First-principles data

Compound, Symmetry, System, Theory, N height above the topmost atom of the film [angstrom], Minimum distance between adsorbed N and its nearest Ta neighbor [angstrom]
TaP, "I4_1md, tetragonal", "free-standing 0.57 nm thick (001) film, 4 atomic layers thick, inequivalent surfaces, Ta-terminated top covered by an ordered nitrogen overlayer at 9 atoms nm⁻²", DFT-r2SCAN, 1.03, 1.96